Simulation summary

compound & symmetry & case & method & remark & result \\
\hline
clean hexagonal La$_2$O$_3$(0001) surface & - & reaction La* + 3 HCl(g) + 2 NH3(g) → La vacancy holding 3 H + LaCl3(NH3)2(g) at a top La atom (originally bonded to 6 O), surface unit cell of 1.20 nm² & ωB97M-V//r²SCAN+rVV10 & not checked against measurements & overall reaction energy per removed atom -3.27 eV \\
Co(iPr-amd)2/SiH$_3$CH$_3$ thermal ALD of CoSi on Co/Si-terminated CoSi(100) & - & doses: 10 Pa for 2 s then 100 Pa for 10 s, with 5 s purges, iPr-amd: N,N'-diisopropylacetamidinate & a mean-field microkinetic model on rev-vdW-DF2 (worse than guessing on published processes) & this model missed its lab check; growth from the precursor alone may be false; the precursor already loosens a ligand as it lands; the model has no sink for the precursor's carbon, so any that stays limits growth; no growth of CoSi, with solid Si3N4 favoured; that may be false, as this functional puts deposition too far uphill & net Co deposition per ALD cycle at 200 °C 0.00 atoms/nm²; net Si deposition per ALD cycle at 200 °C 0.00 atoms/nm² \\
hydroxylated rutile SnO2(110), with 4.7 terminal OH and 4.7 bridging OH per nm² & - & ordered monolayer of the silanetriol C12H28O3Si (O-H* + R-Si(OH)3 → O-Si(OH)2R* + H2O, R = dodecyl), surface density 3.11 molecules per nm², 2 in each cell & BEEF-vdW on rev-vdW-DF2 geometries & not checked against measurements; sensitive to the slab's thickness; the silanes aren't cross-linked & average reaction energy per adsorbate (uncoated surface and gas as reference, negative = favourable) -1.02 eV \\
amorphous In-Ga-O with In:Ga = 3:1 & - & O atom (bonded to 3 In and 1 Ga; 3.61 Å from the defect) at an O vacancy (charge +2; the missing O was bonded to 2 In and 2 Ga; nearest metals Ga at 2.3 Å, In at 2.3 Å, Ga at 2.4 Å, In at 2.6 Å and Ga at 3.4 Å) & r2SCAN meta-GGA & such values missed their lab check; a learned potential made the glass; includes a lasting rearrangement of the glass & nuclear quadrupole coupling constant C_Q of ¹⁷O -2.68 MHz; asymmetry η$_Q$ of the quadrupole coupling tensor 0.70 \\
As vacancy near the interface of Al$_2$O$_3$ on an As-terminated In$_{0.5}$Ga$_{0.5}$As(001) surface & - & site 6.8 Å inside In$_{0.5}$Ga$_{0.5}$As from interface 1, where the upper (001) face of In$_{0.5}$Ga$_{0.5}$As, terminated by As, meets Al$_2$O$_3$, with 2 Ga and 2 In nearest neighbours & HSE06 hybrid DFT & one site in one model; one charge is only metastable; the defect moves or rebonds away from this site; not converged with the cell's size; this method missed its lab check; includes rebonding & mass-weighted displacement ΔQ between charge states -1 and -3 23.7 amu^½ Å \\
single Pb atom adsorbed on monolayer 1T-ZrS$_2$ & - & - & r²SCAN+rVV10 & may depend on the cell and k-mesh & nearest S neighbor distance in the transition-state geometry of the most favorable hop 2.60 Å; h$_{TS}$ of the easiest hop (zero at the clean surface's outermost atom) 1.73 Å; net Bader charge at the saddle point of the lowest-energy hopping path 1.09 e; abs(μ$_{spin}$) on the adatom (Hirshfeld, easiest-hop saddle) 0.00 μB \\
O vacancy plus added NH near the interface between amorphous Al$_2$O$_3$ and the amorphous InGaZnO$_4$ beneath it & - & a-InGaZnO$_4$ side of interface 2, d = 0.7 Å & HSE06 hybrid DFT & one site in one model; shallow levels aren't counted; the passivant doesn't stay bonded at the defect; includes a wider rearrangement of the stack; a more oxidized form may be more stable; a charge that is stable in HSE06 wasn't tried in r2SCAN & stable charge state at the VBM of amorphous InGaZnO$_4$ 6 e \\
Sn-O bond cleavage of the Sn(OH)$_3$-OIn(OH)$_2$(H$_2$O) cluster for an oxide of In, Ga, Zn or Sn such as IGZO or ITO, by HCl in aqueous solution & - & with 3 extra waters treated explicitly, 1 mol L⁻¹ preassembled etchant, metal first coordinates the incoming group & ωB97M-V/SMD//B3LYP-D4 & this method missed its lab check; the metal has fewer neighbors than in many solids, so may react far more easily than its film; the metal may hold too few waters; ωB97M-V's barriers on metals are below measured ones; forms with a further bridge, which can be much lower, were left out & gas-phase ΔE$_{el}$ part of the activation Gibbs energy at 25 °C -0.1 kJ/mol; contribution of implicit solvation to the free energy of activation at 25 °C 49.7 kJ/mol; ZPE correction to the activation free energy at 25 °C -0.6 kJ/mol; thermal enthalpy contribution to the Gibbs free energy of activation at 25 °C -1.3 kJ/mol; entropic contribution (−TΔS‡) to the Gibbs free energy of activation at 25 °C 2.7 kJ/mol \\
gaseous Cr(CO)5(NH3) & - & name: amminepentacarbonylchromium & ωB97M-V//ωB97X-D3(BJ) & not checked against measurements; far from the other functionals; the double hybrid and the other functionals disagree & first adiabatic ionization energy 6.80 eV \\
amorphous HfO$_2$ film on amorphous In$_2$O$_3$ & - & O atom (bonded to 4 In at 2.10 to 2.17 Å; 3.0 Å from the defect's centre; 2.4 Å into the amorphous In2O3 from the interface) at an O vacancy with added N (charge -1; at the interface) in a stack & HSE06 ΔSCF & atoms' shifts narrowly missed their lab check; one small model of the interface & O 1s core-level shift relative to the same atom in the defect-free structure -0.26 eV \\
adsorbate-free Ru(0001) & - & band of the C-H stretch of CH2 bonded to C and two Ru (the higher in wavenumber of 2 such; 2 modes per cell) at the reacting site after the step Et* → CH2=CH2* + H* (earlier: Et is adsorbed alone), 1.0 nm² supercell & DFT (PBEsol) & such values missed their lab check in r2SCAN+rVV10; the product may have lower forms & intensity-weighted mean harmonic frequency 3044 cm-1 \\
O on N's site with added H near the interface of pseudomorphic Al0.25Ga0.75N on GaN(0001) & - & 3.4 Å into the Al0.25Ga0.75N from interface 1, the Ga face, (0001), of GaN against Al0.25Ga0.75N & HSE06 hybrid DFT & one site in one model; its depth differs with its charge; not checked against measurements & E$_{pass}$ (vs. H$_2$ molecules, E$_F$ at GaN midgap, exothermic if negative) 1.11 eV \\
MFM capacitor at 0 V (ferroelectric: tetragonal P4mm BaTiO$_3$ (001), both electrodes: Pt (001)) & - & 17 cation planes thick, ending in BaO, fcc Pt strained to fit the film, abrupt single-domain model, with Pb in place of all the outermost cations at its top interface, at the bottom electrode & RPBE on r²SCAN+rVV10 geometries & the same calculation in r2SCAN+rVV10 missed its lab check; includes any change in the interface's bonding & change in the interfacial barrier E$_C$ − E$_F$ on ferroelectric switching (P away from minus toward the electrode) -0.43 eV \\
Mo replacing Ni at the (011) twin boundary in NiSi with the MnP structure & - & A = 0.66 nm² per solute & r2SCAN meta-GGA & not checked against measurements & Rice-Wang ΔW$_{sep}$ per solute, most favorable free-surface site on either side of the fracture (< 0 embrittling) -0.21 eV; W$_{sep}$(segregated) − W$_{sep}$(clean), solute at the lowest-energy site on either fracture surface -0.05 J/m²; solute segregation energy to the free surface of NiSi, substitutional bulk reference, most favourable site on either fracture surface (negative favours segregation) -0.38 eV \\
N on Si's site with added H near the interface of pseudomorphic Si0.5Ge0.5 on Si(001) & - & 3.1 angstroms inside the silicon from interface 1 & r2SCAN meta-GGA & one site in one model; not checked against measurements & binding energy (positive if bound) relative to interstitial H 6.8 Å into the Si (Fermi level at the VBM of Si0.5Ge0.5) 2.15 eV; binding energy (positive if bound) relative to interstitial H 6.8 Å into the Si (Fermi level at mid-gap of Si0.5Ge0.5) 2.05 eV; binding energy (positive if bound) relative to interstitial H 6.8 Å into the Si (Fermi level at the CBM of Si0.5Ge0.5) 1.63 eV \\
the third transition state in the aqueous cleavage of the Si-O bond of SiF3-OSiH3 (a cluster model of SiO2) by H2O2 (keeping its O-O bond) & - & 3 further explicit waters, etchant at 1 mol/L, associative path; at this point: Si-O forms and H transfer & ωB97M-V/SMD//B3LYP-D4 & - & Wiberg bond index of the Si–O bond to the leaving group 0.49; partial charge on the central Si from IAO population analysis 1.97 e; net atomic charge of the leaving O from IAO population analysis -0.91 e; bond order (Wiberg) of the nascent Si–O bond 0.17 \\
4H-silicon carbide & - & Sc–Ga complex (Sc$_{\mathrm{Si}}$–Ga$_{\mathrm{Si}}$), 4H polytype, charge -1, spin 1/2, on the hexagonal site of Si and the quasi-cubic site of Si, about Cs symmetry, nucleus: C with 3 Si at 1.84 to 1.85 Å and 1 Ga at 1.98 Å, 3.11 Å from the atom with the most spin, mean of 2 alike & HSE06 hybrid DFT & - & isotropic ¹³C hyperfine coupling constant 4.61 MHz; ¹³C anisotropic hyperfine parameter b (A∥ = a + 2b) 3.30 MHz; ∫(ρ↑ − ρ↓) dV over the atom's Voronoi cell 0.029 electrons; PAW-sphere s spin population of the atom 0.001 electrons; site-projected net spin of p character (PAW sphere) 0.017 electrons \\
monoclinic zirconia & - & Se atom occupying an O lattice site, charge +1, spin 1/2, on the O site with 3 Zr at a mean 2.09 Å, about C1 symmetry, nucleus: Se with 2 O at 2.42 to 2.58 Å and 4 Zr at 2.52 to 2.95 Å, part of the defect and with the most spin & DD-PBE0 on HSE06 geometries & this charge is never the stable one; the isotropic part lacks core polarization & isotropic ⁷⁷Se hyperfine coupling constant -2.58 MHz; uniaxial hyperfine parameter (A∥ − A$_{iso}$)/2 of selenium-77 314 MHz \\
insertion channel of the gas-phase GeH₂ + AlCl₃ reaction leading to Al(GeH₂Cl)Cl₂ & - & - & transition-state theory with Eckart tunneling on r²SCAN-D4//ωB97X-D3(BJ) & the same calculation in ωB97M-V missed its lab check on rates; in ωB97M-V at 300 °C it's limited by collisions, so only an upper bound; overstated, as the saddle lies below the reactants; may be far slower at low pressure & log₁₀ of the second-order rate constant (cm³ molecule⁻¹ s⁻¹) in the infinite-pressure limit at 100 °C -9.5; log₁₀ of the second-order rate constant (cm³ molecule⁻¹ s⁻¹) in the infinite-pressure limit at 200 °C -9.4; log₁₀ of the second-order rate constant (cm³ molecule⁻¹ s⁻¹) in the infinite-pressure limit at 300 °C -9.4; log₁₀ of the second-order rate constant (cm³ molecule⁻¹ s⁻¹) in the infinite-pressure limit at 400 °C -9.4 \\
silanol-terminated SiO$_2$(101) in the α-cristobalite structure, α$_{OH}$ = 4.9 OH/nm² (single silanols only) & - & reaction O-H* + Mn(MeCp)(CO)3 → O-Mn(CO)3* + MeCpH (first ligand exchange), surface cell area 1.63 nm² & transition-state theory on r²SCAN+rVV10 & this method missed its lab check on barriers; a higher saddle may lie on the way; the products lie above the transition state & log10[k(100 °C)/s⁻¹], starting from the adsorbed state -14.1; log10[k(200 °C)/s⁻¹], starting from the adsorbed state -8.3; log10[k(300 °C)/s⁻¹], starting from the adsorbed state -4.5; log10[k(400 °C)/s⁻¹], starting from the adsorbed state -1.8 \\
Pca2_1 Hf$_{0.5}$Zr$_{0.5}$O$_2$ (100) slab in vacuum (6 cation layers) & - & polarization along c, layer-ordered Hf/Zr, 1×2 surface cell, clean faces, 1 Ca on Hf sites and 1 O vacancy per 51 Å², dopants in the second cation layer on the side whose vacuum level was lower in the undoped film & one-shot HSE06 on r²SCAN+rVV10 orbitals and geometries & not checked against measurements; includes a move of the O vacancy to the surface & doping energy per Ca atom, rock-salt CaO source and m-HfO$_2$ sink 0.520 eV per Ca \\
Mo(N(CH3)2)4 adsorbed on Si-terminated tetragonal MoSi2(112) precovered with 4.8 I per nm² & - & 1.65 nm² surface supercell & rev-vdW-DF2 & includes a transfer of charge that depends on the cell, and is probably overstated & maximum Mo-N bond length within the adsorbate 1.95 Å; C–N bond length in the adsorbate 1.46 Å \\
MgO & Fm-3m & B on Mg's site next to B on Mg's site, charge -1, C2v symmetry, local vibrational mode: the 3rd highest of 5, shared by the defect's B and B & r2SCAN meta-GGA & - & fraction of the mode's kinetic energy on the other of the two defect B atoms 0.30; KE(B)/KE(mode) for one of the defect's two B atoms 0.27; proportion of the vibrational mode's kinetic energy carried by an O neighbour 1.45 Å away from the B of the defect (greater share of 2 such neighbours) 0.15; kinetic energy distribution (KED) fraction for the more weakly contributing of 2 O atoms located 1.45 Å from the defect B 0.13; proportion of the vibrational mode's kinetic energy carried by an O neighbour 1.51 Å away from the B of the defect (greater share of 2 such neighbours) 0.04; kinetic energy distribution (KED) fraction for the more weakly contributing of 2 O atoms located 1.51 Å from the defect B 0.04 \\
nitrided SiO2 on the polar faces of 4H-SiC & - & interstitial H (charge -1; 0.2 Å into the amorphous SiO2 from the interface at the C face (000-1) of 4H-SiC; nearest its centre are H at 0.0 Å, C at 1.1 Å and O at 2.2 Å) in a stack & PBEsol on HSE06 geometries & atoms' shifts narrowly missed their lab check; one small model of the interface; atoms move off their sites & initial-state Si 2p binding energy shift due to the defect, for a single atom 3.4 Å from the defect centre -0.37 eV; initial-state Si 2p binding energy shift due to the defect, for a single atom 3.5 Å from the defect centre -0.28 eV; initial-state O 1s binding energy shift due to the defect, for a single atom 3.5 Å from the defect centre -0.33 eV \\